Simulation summary

Within r2SCAN+rVV10, the reaction Hf(NMe2)4 → C8H23HfN4* + H* (by C-H scission, on the surface's metal atoms; Hf(NMe2)4 = tetrakis(dimethylamido)hafnium) at a full inhibitor layer of butanethiol (bound by BuSH → C4H9S* + ½ H2; 5.3 per nm²), less one molecule per cell, on W(110), with half a layer of O in threefold hollows (2×1) (1.70 nm² cell) (remark: not checked against measurements; a product has no bond to the surface, and might desorb; the reference layer relaxed to a lower form) is found to have a reaction energy to the adsorbed products, relative to the separated reactants of 0.31 eV. The reaction Ir(MeCp)(chd) → Ir(MeCp)* + chd (Ir(MeCp)(chd) = (1,3-cyclohexadiene)(methylcyclopentadienyl)iridium) on a-SiO$_2$ (4.1 OH/nm²) (1.45 nm² cell) was studied in HSE06-D3(BJ)//r2SCAN+rVV10 (remark: not checked against measurements; one patch of a glass that a learned potential made; the slab has a lower form), where its reaction energy between isolated reactants and isolated products equals 3.25 eV and its overall reaction energy, separated reactants to separated products (annealed surface) equals 2.79 eV. The reaction [C6H5N]H* + MoO2Cl2 → [C6H5N]MoOCl2(OH)* at a full inhibitor layer of aniline (bound by aniline → C6H6N* + ½ H2; 3.3 per nm²) on clean (10$\bar{1}$0) surface of ruthenium (0.92 nm² cell) was studied in r2SCAN+rVV10 (remark: not checked against measurements; r2SCAN+rVV10's magnetism here may be an artefact), where its reaction energy to the adsorbed products, relative to the separated reactants equals -1.14 eV. Within r2SCAN+rVV10, the reaction O-[C6H11]* + MoO2Cl2 → O-MoOCl2(O[C6H11])* at a full inhibitor layer of 3-hexyne (bound by hexyne + H* → C6H11*; 2.8 per nm²) on (0001) surface of wurtzite CoO bearing 5.7 bridging OH groups per square nanometre, representing cobalt native oxide (1.40 nm² cell) (remark: not checked against measurements) is found to have a reaction energy to the adsorbed products, relative to the separated reactants of -0.46 eV.